Simulation summary

compound, symmetry, case, functional, average Fermi velocity [×10⁵ m/s]
Ge₂MgY₂, P4/mbm, geometry optimized at the r²SCAN level, r²SCAN+SOC, 5.17